{"formula": "glassy In2O3", "case": "O atom (bonded to 4 In at 2.15 to 2.34 Å), defect-free, quenched sample 5", "xc": "r²SCAN with semicore states", "remark": "such values missed their lab check; a learned potential made the glass", "electric quadrupole coupling constant C_Q of the O-17 nucleus [MHz]": -3.19}
{"formula": "Ca2Pt2Cd", "sg": "Immm", "case": "(011) top surface, current in that plane and perpendicular to [100], single crystal with fully diffuse surfaces", "xc": "r²SCAN + a Boltzmann size-effect model", "remark": "not checked against measurements; its bulk resistivity comes from a calculation that missed its lab check", "electrical resistivity at T = 295 K for a square cross-section interconnect line with 5 nm width [μΩ·cm]": 45.6, "electrical resistivity at T = 295 K for a square cross-section interconnect line with 10 nm width [μΩ·cm]": 29.4, "electrical resistivity at T = 295 K for a square cross-section interconnect line with 20 nm width [μΩ·cm]": 21.0}